First-principles data

Ti2GeAsTe2 (P-4m2); rVV10; average DOS within approximately ±0.2 eV of the Fermi level: 0.402 states/eV per atom; Hill shear modulus: 29.51 GPa; VRH Young's modulus: 73.42 GPa; elastic stiffness constant C<sub>11</sub>: 140.0 GPa; elastic stiffness constant C<sub>12</sub>: 48.56 GPa; elastic stiffness constant C<sub>13</sub>: 22.75 GPa
ZrVAl<sub>2</sub> (No. 139), using the TiVAl<sub>2</sub> cell parameters; GGA-PBEsol; average DOS within approximately ±0.2 eV of the Fermi level: 0.605 states/eV per atom; mean magnitude of the group velocity on the Fermi surface: 3.939 10⁵ m/s; intraband plasma frequency ω<sub>p</sub> (isotropic average): 4.765 eV; intraband plasma frequency ω<sub>p</sub> (E ∥ ab): 4.638 eV; c-axis Drude plasma frequency: 5.009 eV; product of resistivity and electron mean free path, averaged over directions: 10.42 10⁻¹⁶ Ω m²
ScRuCo<sub>2</sub>C (No. 123); optB88-vdW; average DOS within approximately ±0.2 eV of the Fermi level: 0.430 states/eV per atom; spin polarisation in the vicinity of the Fermi level: -46.12 %; largest on-site spin moment: 0.532 μB
HfZr2Pd (P4/mmm); r²SCAN; average DOS within approximately ±0.2 eV of the Fermi level: 0.862 states/eV per atom
As<sub>3</sub>O<sub>4</sub>I (No. 123); GGA-PBEsol; average DOS within approximately ±0.2 eV of the Fermi level: 0.040 states/eV per atom
Sr2RuAgSi2 (P-4m2); mBEEF; average DOS within approximately ±0.2 eV of the Fermi level: 0.446 states/eV per atom
TaVW<sub>2</sub> (No. 44), using the TaNbW<sub>2</sub> cell parameters; r²SCAN; average DOS within approximately ±0.2 eV of the Fermi level: 0.858 states/eV per atom; mean magnitude of the group velocity on the Fermi surface: 4.398 10⁵ m/s; intraband plasma frequency ω<sub>p</sub> (isotropic average): 5.829 eV; product of resistivity and electron mean free path, averaged over directions: 8.121 10⁻¹⁶ Ω m²
SrCuZn<sub>2</sub>In (No. 44), using the SrAgZn<sub>2</sub>In cell parameters; LDA; average DOS within approximately ±0.2 eV of the Fermi level: 0.575 states/eV per atom
Mg<sub>3</sub>Ca (No. 139), using the Mg<sub>3</sub>Y cell parameters; r2SCAN+SOC; average DOS within approximately ±0.2 eV of the Fermi level: 0.575 states/eV per atom
ordered AlSnSe<sub>1.5</sub>S<sub>0.5</sub> (No. 42), -1.5% axial strain in the [010] direction; OFR2; average DOS within approximately ±0.2 eV of the Fermi level: 0.255 states/eV per atom; strain energy per atom: 0.789 meV/atom; tension-positive uniaxial stress: -0.402 GPa
ZrVGa (I4/mmm), on the lattice of ZrVSn; HSE; average DOS within approximately ±0.2 eV of the Fermi level: 0.753 states/eV per atom
Mg<sub>6</sub>CuAl (No. 38); GGA-PBEsol (remark: doubtful); average DOS within approximately ±0.2 eV of the Fermi level: 0.311 states/eV per atom
LaCuSn (No. 186), using the LaAuSn cell parameters; HSE; average DOS within approximately ±0.2 eV of the Fermi level: 0.123 states/eV per atom
Tl<sub>2</sub>VF<sub>6</sub> (No. 225), +1.6% axial strain in the [111] direction; SCAN+rVV10 (remark: doubtful: the average over energy may be far from the value at the Fermi level itself, and can even change the other way); average DOS within approximately ±0.2 eV of the Fermi level: 0.873 states/eV per atom
Y<sub>3</sub>Pd<sub>2</sub>Cu (No. 123); PBEsol+SOC; average DOS within approximately ±0.2 eV of the Fermi level: 0.613 states/eV per atom
linzhiite (iron disilicide), (001) plane strained biaxially by -2.4%; MS2; average DOS within approximately ±0.2 eV of the Fermi level: 0.350 states/eV per atom; mean magnitude of the group velocity on the Fermi surface: 2.896 10⁵ m/s; strain energy per atom: 20.13 meV/atom; avg. in-plane stress (+ = tension): -11.41 GPa
Sr<sub>2</sub>CdAu (No. 38); MS-B86bl; average DOS within approximately ±0.2 eV of the Fermi level: 0.694 states/eV per atom; mean magnitude of the group velocity on the Fermi surface: 4.338 10⁵ m/s
TiNi<sub>4</sub>Al<sub>5</sub> (No. 123), using the CoNi<sub>4</sub>Al<sub>5</sub> cell parameters; GGA-PBEsol; average DOS within approximately ±0.2 eV of the Fermi level: 0.451 states/eV per atom
Ni<sub>6</sub>AgSb (No. 187), using the Ni<sub>6</sub>InSb cell parameters; GGA-PBEsol; average DOS within approximately ±0.2 eV of the Fermi level: 1.351 states/eV per atom; spin polarisation in the vicinity of the Fermi level: -33.30 %; largest on-site spin moment: 0.181 μB
Ca<sub>2</sub>IrCdC (No. 123); HSE; average DOS within approximately ±0.2 eV of the Fermi level: 0.314 states/eV per atom; Hill shear modulus: 46.28 GPa; VRH Young's modulus: 115.9 GPa; elastic stiffness constant C<sub>11</sub>: 133.0 GPa; elastic stiffness constant C<sub>12</sub>: 9.75 GPa; elastic stiffness constant C<sub>13</sub>: 29.21 GPa
Cr<sub>4</sub>N (No. 65), at 5 GPa; mBEEF; average DOS within approximately ±0.2 eV of the Fermi level: 1.113 states/eV per atom
YPdCd<sub>4</sub> (No. 216); LDA; average DOS within approximately ±0.2 eV of the Fermi level: 0.658 states/eV per atom
HfRh<sub>4</sub>Zn<sub>2</sub>Al (No. 123); LDA; average DOS within approximately ±0.2 eV of the Fermi level: 0.211 states/eV per atom
TaV<sub>3</sub>P<sub>2</sub> (No. 107); GGA-PBEsol; average DOS within approximately ±0.2 eV of the Fermi level: 0.810 states/eV per atom; elastic stiffness constant C<sub>11</sub>: 245.6 GPa; elastic stiffness constant C<sub>12</sub>: 248.9 GPa; elastic stiffness constant C<sub>13</sub>: 159.6 GPa; elastic stiffness constant C<sub>33</sub>: 431.6 GPa; elastic stiffness constant C<sub>44</sub>: 113.4 GPa
ZrNb (P4/nmm); GGA-PBEsol; average DOS within approximately ±0.2 eV of the Fermi level: 1.437 states/eV per atom; mean magnitude of the group velocity on the Fermi surface: 3.913 10⁵ m/s; intraband plasma frequency ω<sub>p</sub> (isotropic average): 6.161 eV; intraband plasma frequency ω<sub>p</sub> (E ∥ ab): 6.631 eV; product of resistivity and electron mean free path, averaged over directions: 5.921 10⁻¹⁶ Ω m²; ρ<sub>0λ</sub> within the basal plane: 5.069 10⁻¹⁶ Ω m²
W<sub>5</sub>Mo<sub>4</sub> (No. 139), at 10 GPa; optPBE-vdW; average DOS within approximately ±0.2 eV of the Fermi level: 0.525 states/eV per atom
TaRuAgCu (Pmmm); LDA (VWN); average DOS within approximately ±0.2 eV of the Fermi level: 0.747 states/eV per atom; mean magnitude of the group velocity on the Fermi surface: 3.374 10⁵ m/s
RuCuAl<sub>6</sub> (No. 225); r2SCAN-L (remark: doubtful); average DOS within approximately ±0.2 eV of the Fermi level: 0.413 states/eV per atom
TiRh<sub>2</sub>Al (No. 123); MS-PBEl; average DOS within approximately ±0.2 eV of the Fermi level: 0.618 states/eV per atom; mean magnitude of the group velocity on the Fermi surface: 3.527 10⁵ m/s
BaPdZnAs<sub>2</sub> (No. 119); r²SCAN; average DOS within approximately ±0.2 eV of the Fermi level: 0.502 states/eV per atom; intraband plasma frequency ω<sub>p</sub> (isotropic average): 4.027 eV; intraband plasma frequency ω<sub>p</sub> (E ∥ ab): 4.441 eV; c-axis Drude plasma frequency: 3.038 eV; product of resistivity and electron mean free path, averaged over directions: 16.28 10⁻¹⁶ Ω m²; ρ<sub>0λ</sub> within the basal plane: 13.33 10⁻¹⁶ Ω m²
Ag3CuAl4 (P4/mmm); LDA (VWN); average DOS within approximately ±0.2 eV of the Fermi level: 0.373 states/eV per atom
Zr<sub>2</sub>AlSi<sub>2</sub> (No. 71); MS-PBEl; average DOS within approximately ±0.2 eV of the Fermi level: 0.424 states/eV per atom